Calculated properties

SrAgZnGa (R3m, rhombohedral)
functional: GGA-PBEsol
E_form: -0.26 eV atom⁻¹

Zr3Si4C7 (R3m)
functional: GGA-PBEsol
E_form: -0.03 eV atom⁻¹

B1 zinc oxide, +1.5% strain along [001], no Poisson relaxation
functional: HSE
calculated VBM–CBM gap: 2.39 eV
measured: unstrained ZnO (phase not stated): band gap 3.35 eV (bulk, listed as optical band gap)

La2ScGa2 (Immm, orthorhombic)
functional: GGA-PBEsol
E_form: -0.47 eV atom⁻¹

Nb5Ag (Cmmm, orthorhombic), -3% [100] uniaxial strain
functional: MACE-MPA-0 (machine-learned potential)
energy relative to the unstrained structure: 5.001 meV/atom
axial stress under uniaxial loading (tensile positive): -2.891 GPa

Ag2ZnSiS4 (Pc), -3% uniaxial strain along [001]
functional: HISS
remark: without LO-TO splitting
top zone-centre optical mode: 553 1/cm

CaO3 (Aea2)
functional: LDA
E_form: -1.84 eV atom⁻¹

NiWB2 (Pm)
functional: GGA-PBEsol
calculated VBM–CBM gap: 0.00 eV